According to DFT-r2SCAN, an unsupported 1.16-nm-thick nanosheet with (101) faces, made of Al3Hf (I4/mmm, tetragonal) (tI8 D0₂₂ lattice, 13-layer slab cut 0.90 Å above the next Al layer, Al termination top and bottom) (remark: partly reconstructed from the ideal cut) has a N(EF) of 0.255 states/(eV atom).
At the RPBE on rescaled r²SCAN geometries level, a freestanding 0.43-nm-diameter nanowire oriented along the [001] direction of titanium disilicide (TiSi2) (Fddd, orthorhombic) (a < b < c setting, 9 atoms per wire unit cell, composition Ti3Si6) (remark: partly reconstructed from the ideal cut) shows a broadened density of states at the Fermi level (EF in the band gap) of 0.389 states/(eV atom).
At the LDA on PBEsol geometries level, phosphorus atoms randomly occupying aluminum lattice sites in scandium trialuminide (Al3Sc) (Pm-3m, cubic) (defect-to-lattice-site ratio 2.9:100, corresponding to 4% of the aluminum positions) shows a N(EF) of 0.35 states/(eV atom).
At the PBEsol on rescaled r²SCAN geometries level, an unsupported 0.57-nm-thick nanosheet with (001) faces, made of tantalum monophosphide (TaP) (I41md, tetragonal) (asymmetric slab of 4 atomic layers, ordered N adlayer (9 atoms/nm²) on the Ta-terminated top surface) shows a DOS at EF per conductor atom of 0.890 states/(eV atom).
At the DFT-r2SCAN level, a freestanding 0.63-nm-diameter nanowire oriented along the [110] direction of Os2Al3 (I4/mmm, tetragonal) (10 atoms/cell, cell formula Al6Os4) (remark: magnetic here, unlike the bulk, perhaps spuriously; functionals differ widely on its moments; another spin state competes) shows a N(EF) of 0.403 states/(eV atom).
According to PBEsol on rescaled r²SCAN geometries, a free-standing 0.43 nm diameter [001] nanowire of Al3Ti (I4/mmm) (D022 structure, 8 atoms per repeat, as Al6Ti2) (remark: partly reconstructed from the ideal cut) has a N(EF) of 0.556 states/(eV atom).
According to DFT-PBEsol, antimony atoms randomly occupying aluminum lattice sites in ruthenium monoaluminide (RuAl) (Pm-3m, cubic) (defect-to-lattice-site ratio 6.1:100, corresponding to 12% of the aluminum positions) has a N(EF) of 0.73 states/(eV atom).
At the PBEsol + non-self-consistent spin-orbit coupling on rescaled r²SCAN geometries level, an unsupported 0.69-nm-thick nanosheet with (100) faces, made of niobium monoarsenide (NbAs) (I41md, tetragonal) (slab of 4 atomic layers, ordered O adlayer (2.4 atoms/nm²) on the top surface) (remark: a slightly lower magnetic state may exist) shows a DOS at EF per conductor atom of 0.766 states/(eV atom).
At the DFT-r2SCAN level, an unsupported 1.27-nm-thick nanosheet with (110) faces, made of titanium monoaluminide (TiAl) (P4/mmm, tetragonal) (hkl in the 4-atom cell basis, number of atomic layers = 9, both surfaces terminated by Al) (remark: a lower magnetic state may have been missed) shows a N(EF) of 0.744 states/(eV atom).
At the PBEsol on rescaled r²SCAN geometries level, a freestanding 0.92-nm-diameter nanowire oriented along the [10-10] direction of Al3Ir (P63/mmc, hexagonal) (32 atoms/cell, cell formula Al24Ir8) (remark: partly reconstructed from the ideal cut) shows a N(EF) of 0.386 states/(eV atom).
At the LDA on PBEsol geometries level, randomly placed W atoms on Rh sites in RhAl (Pm-3m) (6.1 per 100 lattice sites, or 12% of the Rh sites) shows a N(EF) of 0.29 states/(eV atom).
At the r²SCAN on PBEsol geometries level, randomly placed Mg atoms on Al sites in NiAl (Pm-3m) (25.0 per 100 lattice sites, or 50% of the Al sites) shows a N(EF) of 0.50 states/(eV atom).
According to LDA on PBEsol geometries, niobium atoms randomly occupying copper lattice sites in copper (Cu) (Fm-3m, cubic) (N_defects/N_sites = 12.0/100) has a N(EF) of 0.49 states/(eV atom).
According to r²SCAN on PBEsol geometries, niobium atoms randomly occupying tungsten lattice sites in wolfram (W) (Im-3m, cubic) (N_defects/N_sites = 6.0/100) has a N(EF) of 0.39 states/(eV atom).
At the LDA on PBEsol geometries level, silicon atoms randomly occupying cobalt lattice sites in dicobalt silicide (Co2Si) (Pnma, orthorhombic) (18% of Co sites or 12.0 defects per 100 total sites, initial magnetic moments parallel) (remark: any ferromagnetism of this host is weak, and may not be real; a cell changed shape, which a film might not allow) shows a N(EF) of 0.69 states/(eV atom).
At the DFT-r2SCAN level, a freestanding 0.6-nm-diameter nanowire oriented along the [010] direction of Cu3Al (Pmmn, orthorhombic) (a shorter than b, 12 atoms per repeat, as Al3Cu9) (remark: partly reconstructed from the ideal cut) shows a N(EF) of 0.508 states/(eV atom).
At the PBEsol + non-self-consistent spin-orbit coupling on rescaled r²SCAN geometries level, an unsupported 1.91-nm-thick nanosheet with (100) faces, made of osmium monosilicide (OsSi) (Pm-3m, cubic) (13-layer slab, Si-terminated on both sides) (remark: functionals differ widely on its moments; run without spin, though it may be magnetic) shows a N(EF) of 0.421 states/(eV atom).
At the DFT-r2SCAN level, an unsupported 1.11-nm-thick nanosheet with (0001) faces, made of molybdenum monophosphide (MoP) (P-6m2, hexagonal) (thickness 7 atomic layers, two Mo-terminated surfaces, plus an ordered top-side Cl adlayer, areal density 5.5 at./nm²) shows a DOS at EF per conductor atom of 0.830 states/(eV atom).
At the PBEsol + non-self-consistent spin-orbit coupling on rescaled r²SCAN geometries level, an unsupported 0.48-nm-thick nanosheet with (110) faces, made of zirconium disilicide (ZrSi2) (Cmcm, orthorhombic) (8 atomic planes, both surfaces truncated at the Si plane 0.37 Å above the next Si plane) (remark: partly reconstructed from the ideal cut) shows a N(EF) of 0.322 states/(eV atom).
At the PBEsol on rescaled r²SCAN geometries level, an unsupported 0.47-nm-thick nanosheet with (110) faces, made of tantalum(III) nitride (TaN) (Fm-3m, cubic) (number of atomic layers N = 3) (remark: functionals differ widely on its moments) shows a N(EF) of 0.583 states/(eV atom).
According to DFT-PBEsol, copper atoms randomly occupying aluminum lattice sites in aluminium (Al) (Fm-3m, cubic) (N_defects/N_sites = 25.0/100) has a N(EF) of 0.34 states/(eV atom).
According to RPBE on rescaled r²SCAN geometries, a freestanding 0.97-nm-diameter nanowire oriented along the [100] direction of palladium monosilicide (PdSi) (Pnma, orthorhombic) (28 atoms/cell, cell formula Pd14Si14) (remark: partly reconstructed from the ideal cut) has a N(EF) of 0.249 states/(eV atom).
At the DFT-PBEsol level, antisite disorder in OsAl (Pm-3m) (long-range order parameter 0.75, where 1 is ordered and 0 random, begun with parallel moments) (remark: relaxed without spin) shows a N(EF) of 0.56 states/(eV atom) and an E − E_perfect per atom of 0.109 eV atom⁻¹.
According to r²SCAN on PBEsol geometries, atomic site-swapping disorder in dizirconium silicide (Zr2Si) (I4/mcm, tetragonal) (LRO parameter 0.74, ordered = 1, random = 0) has a N(EF) of 0.60 states/(eV atom) and an E − E_perfect per atom of 0.254 eV atom⁻¹.
According to RPBE on rescaled r²SCAN geometries, an unsupported 0.8-nm-thick nanosheet with (100) faces, made of copper dialuminide (CuAl2) (I4/mcm, tetragonal) (8 atomic layers, Al termination on both faces, as-cut d12 = 1.09 Å to the subsurface Al layer, ordered O overlayer on the top face, coverage 3.5 atoms nm⁻²) (remark: partly reconstructed from the ideal cut) has a DOS at EF per conductor atom of 0.283 states/(eV atom).
According to DFT-PBEsol, the amorphous phase of Ru36Al24O40 (quenched from the melt) (remark: its elements have begun to separate, so it may depend on the cell's size; a learned potential made the glass) has an electronic density of states at the Fermi energy of 0.43 states/(eV atom).
At the r²SCAN on PBEsol geometries level, amorphous Ru30Si45N25 (melt-quenched) (remark: a learned potential made the glass) shows an electronic density of states at the Fermi energy of 0.25 states/(eV atom).
At the r²SCAN on PBEsol geometries level, randomly placed Ti atoms on Al sites in IrAl (Pm-3m) (11.8 per 100 lattice sites, or 24% of the Al sites) (remark: a cell changed shape, which a film might not allow) shows a N(EF) of 0.25 states/(eV atom).
According to RPBE on rescaled r²SCAN geometries, a free-standing 2.94 nm thick (110) film of MoSi2 (I4/mmm) (13 atomic layers, with 5.6 N atoms/nm² adsorbed in an ordered layer on the top face) has a DOS at EF per conductor atom of 0.170 states/(eV atom).
According to r²SCAN on PBEsol geometries, antimony atoms randomly occupying silicon lattice sites in cobalt disilicide (CoSi2) (Fm-3m, cubic) (defect-to-lattice-site ratio 12.1:100, corresponding to 18% of the silicon positions) has a N(EF) of 0.27 states/(eV atom).
At the r²SCAN on PBEsol geometries level, the amorphous phase of Ru30Ta45N25 (quenched from the melt) (remark: a learned potential made the glass) shows an electronic density of states at the Fermi energy of 0.52 states/(eV atom).
At the DFT-PBEsol level, zirconium atoms randomly occupying ruthenium lattice sites in elemental ruthenium (Ru) (P63/mmc, hexagonal) (N_defects/N_sites = 6.2/100) shows a N(EF) of 0.83 states/(eV atom).